We ran DFT-LDA on the (110) surface of CsHgBrI2 [P21/m] (10.2 Å film) (remark: doubtful: it includes the strain energy of another functional's geometry) and found that its surface energy is 0.08 J/m2.

We ran DFT-LDA on dititanium carbide(100) [Pnma] (5.0 Å thick film) (remark: doubtful: it includes the strain energy of another functional's geometry) and found that its surface energy is 2.96 J/m2.

When an indium dopant on a nickel site in perovskite potassium nickel trifluoride (site fraction 1/6) is calculated with DFT (PBEsol) (remark: doubtful: the moment doesn't fit the electron count, so bands are partly filled on this k-mesh), the net spin moment of the cell is 1.25 μB and the largest spin moment on one atom is 1.486 μB.

When a copper dopant on a silver site in AgAu$_{2}$Pd$_{5}$ [Pbam] (site fraction 1/4) is calculated with EV93, the density of states within about 0.4 eV of the Fermi level is 1.069 states/eV per atom.

When CoIr$_{3}$Mg$_{4}$Sn$_{4}$ [I-42m] is calculated with DFT-LDA (remark: doubtful: it includes the strain energy of another functional's geometry), the energy of formation is -0.33 eV/atom.

We ran r2SCAN meta-GGA on a sheet of Mn2GeI6 [P-31m] (2 layers) (remark: not the ground state) and found that its net moment is 1.11 μB/atom.

When Cl$_{6}$LuNa$_{3}$(11-20) [R-3] (14.0 Å thick film) is calculated with r2SCAN meta-GGA (remark: doubtful: it includes the strain energy of another functional's geometry), the surface energy is 0.33 J/m2.

When Al$_{2}$CaSe$_{4}$(100) [I422] (7.4 Å thick film) is calculated with evGW0@r2SCAN, the calculated smallest direct gap is 5.351 eV.

We ran DFT (PBEsol) on Al substituting for Ga (site 2 of 5) in Rh3Ga5 [P-1] (1 in 20) and found that its density of states within about 0.4 eV of the Fermi level is 0.293 states/eV per atom.

We ran r2SCAN+D3(BJ) on a neutral gallium vacancy defect in GaN$_{4}$Sc$_{3}$ [C2/m] (32-atom cell, μ$_{i}$ = μ$_{i}$(pure element)) and found that its defect formation energy is 6.24 eV.

When a neutral yttrium vacancy defect (next to 1 Au and 1 O) in AuGaOY$_{4}$ [P2$_{1}$/m] (28 atoms/cell) is calculated with r2SCAN+SOC, the density of states within about 0.4 eV of the Fermi level is 0.508 states/eV per atom.

When Pt3SSe2Te3 [Cm] is calculated with r2SCAN+rVV10, the density of states within about 0.2 eV of the Fermi level is 0.257 states/eV per atom.

When a neutral copper-on-platinum antisite (next to 4 Cu and 8 Pt) in Cu$_{2}$Pt$_{3}$ [P4/m] (30-atom cell, Pt-rich growth conditions) is calculated with DFT (PBEsol), the defect formation energy is 0.02 eV.

We ran DSH on a manganese dopant on a silicon site in zinc metasilicate [Ibam] (site fraction 1/8) and found that its calculated widest gap near the Fermi level is 5.818 eV, its calculated gap between filled and empty levels is 5.818 eV, its net spin moment of the cell is 3 μB and its largest spin moment on one atom is 2.820 μB.

When a neutral rubidium-on-strontium antisite in As$_{2}$CaRb$_{2}$Sr [P-4m2] (24-atom cell, μ$_{i}$ = μ$_{i}$(pure element)) is calculated with r2SCAN+rVV10, the defect formation energy is 2.86 eV.

We ran optB88-vdW on a neutral tellurium vacancy defect in BHf$_{2}$Te [R-3m] (28-atom cell, μ$_{i}$ = μ$_{i}$(pure element)) (remark: doubtful: it includes the strain energy of another functional's geometry) and found that its defect formation energy is 2.23 eV.